DFT results

PBE predicts that HfSiC2 [P63mc, hexagonal] (+1.5% biaxial strain in (0001), no Poisson relaxation) has a lowest Γ-point phonon frequency excluding acoustic modes (imaginary reported as negative) of 34.51 cm⁻¹.

rev-vdW-DF2 gives Ta3CN2 [Amm2, orthorhombic] ([010] axis strained uniaxially by +0.75%) a near-Fermi-level density of states (DOS, window half-width ≈ 0.4 eV) of 0.231 states/eV per atom.

PBE predicts that Hf2SrBaO6 [P4/mmm, tetragonal] (+2% biaxial strain in (001), no Poisson relaxation) has an elastic strain energy of 13.08 meV per atom and an avg. in-plane stress (+ = tension) of 7.183 GPa.

r2SCAN gives FeTe (ferrous telluride) [Cmcm, orthorhombic] (at the lattice parameters of VTe) a near-Fermi-level density of states (DOS, window half-width ≈ 0.4 eV) of 0.854 states/eV per atom and a highest spin magnetic moment among all atomic sites of 3.016 Bohr magnetons. Experiment gives unstrained FeTe (P4/nmm) an ordered moment of 2 μB (for Fe).

PBE predicts that CoRh [P4/mmm, tetragonal] has a near-Fermi-level density of states (DOS, window half-width ≈ 0.4 eV) of 1.571 states/eV per atom, a spin polarization P close to the Fermi level of -16.71 %, a highest spin magnetic moment among all atomic sites of 1.734 Bohr magnetons and a ΔE relative to the R-3m configuration of 4.971 meV per atom.

PBE predicts that LaZrTaO6 [P312] has a volumetric mass density of 6.381 g cm⁻³, an average nearest-neighbor distance of 2.071 angstrom, an a of 5.444 angstrom, a unit cell dimension c of 5.142 angstrom and a mean distance between the zirconium site and the 6 closest atoms of 2.106 angstrom.

PBEsol gives WTiO5 [I4mm, tetragonal] a volume per atom of 17.4 Å³ per atom.

PET-OMat-S (machine-learned potential) predicts that D022 niobium trialuminide (+1.5% [110]/[001] shear strain) (remark: without LO-TO splitting) has a top zone-centre optical mode of 351 cm⁻¹.

optB86b-vdW gives Ga2AlIn3P6 [P31m, trigonal] ((0001) biaxial strain, ε = +1%) a hole effective mass m_h* harmonically averaged over directions of 0.233 m₀.

PBE+SOC predicts that a nanosheet of ZrSSe has a theoretical E_g of 0.40 eV.

MACE-MPA-0 (machine-learned potential) predicts that GaInO3 [R3c, rhombohedral] ((0001) biaxial strain, ε = +1.5%) has an elastic strain energy of 5.613 meV per atom and an avg. in-plane stress (+ = tension) of 5.160 GPa.

SevenNet-0 (machine-learned potential) gives In2PSb [P-4m2, tetragonal] an elastic constant C44 of 13.98 GPa, a Poisson's ratio (Hill) of 0.360, a theoretical Vickers hardness (H_v, empirical model) of 1.924 GPa, an aggregate compressional wave velocity V_P of 3.394 km/s, a transverse elastic wave velocity in the polycrystal of 1.586 km/s and an elastic-constant Debye temperature T_D of 168.6 K.

MS2 predicts that trigonal Te [P3121] has a lowest Γ-point phonon frequency excluding acoustic modes (imaginary reported as negative) of 86.99 cm⁻¹.

PBEsol predicts that Cu2Hg [P-3m1, trigonal] has a near-Fermi-level density of states (DOS, window half-width ≈ 0.2 eV) of 0.280 states/eV per atom.

r2SCAN predicts that InAuSe2 [P3m1, trigonal] (remark: doubtful) has an average Fermi velocity of 3.901 10⁵ m/s.

LDA gives Al3AsSb2 [P3m1] (remark: without LO-TO splitting) a top zone-centre optical mode of 361 cm⁻¹.

PBE predicts that SnSiO4 [F222, orthorhombic] ((001) biaxial strain, ε = -3%) has a volume per atom of 17.4 Å³ per atom.

LDA predicts that NiCoRuSi6 [Imm2, orthorhombic] (+1.5% [100]/[001] shear strain) has an average nearest-neighbor distance of 2.307 angstrom, a shortest Ni nearest-neighbour distance of 2.315 angstrom and a maximum distance from Ni to its first-shell neighbors of 2.335 angstrom.

PBE+U predicts that Sn2MnRb2O6 [C2221, orthorhombic] has a highest spin magnetic moment among all atomic sites of 4.570 Bohr magnetons.

PBEsol gives NbTiO4 [Cmmm, orthorhombic] (+1.5% [001]/[010] shear strain) a near-Fermi-level density of states (DOS, window half-width ≈ 0.2 eV) of 0.569 states/eV per atom, an elastic strain energy of 0.767 meV per atom and a shearing stress (τ) of 1.483 GPa.

PBEsol predicts that cubic gallium mononitride has a theoretical direct gap E_g,dir of 1.727 eV. As measured, it has a band gap of 3.3 eV (zincblende, 0 K).

PBE+SOC predicts that a nanosheet of Sn3GeO4 has an electron affinity χ of 2.50 eV.

PET-OMAD-S (machine-learned potential) gives PbSi3CGe3 [Pmm2, orthorhombic] ((100) biaxial strain, ε = +2%) an elastic strain energy of 5.024 meV per atom and an avg. in-plane stress (+ = tension) of 1.999 GPa.

PBE gives SiO2 (silicon(IV) oxide) [C2, monoclinic] ((001) biaxial strain, ε = -1.5%) a m_e* of 0.58 m₀. When SiO2 (amorphous) is measured, the electron mass is 0.5 m_e (film, tunnelling effective mass, thermally grown thin oxide, Fowler-Nordheim tunnelling).